DFT results

We ran DFT-PBEsol on Cu2La2Ba2Se3S3 in Pm, #6 (+3% isotropic strain within the (001) plane) and found that its energy relative to the unstrained cell is 14.65 meV/atom and its mean in-plane stress, positive in tension is 2.791 GPa.
We ran MACE-MPA-0 (machine-learned potential) on Ba2CaTaO6 in C2/m (-1% biaxial strain in the (001) plane) and found that its energy relative to the unstrained cell is 1.570 meV/atom and its mean in-plane stress, positive in tension is -1.604 GPa.
We ran Stillinger-Weber (force field) on Cd5HgS3TeSe2 in Cm (-2.4% biaxial strain in the (001) plane, other dimensions held) and found that its energy relative to the unstrained cell is 13.27 meV/atom and its mean in-plane stress, positive in tension is -3.419 GPa.
When Ta2SnO6 in C2/c (+1% uniaxial strain along [010]) is calculated with r2SCAN+D3(BJ)-ATM, the energy relative to the unstrained cell is 0.626 meV/atom and the uniaxial stress, positive in tension is 1.590 GPa.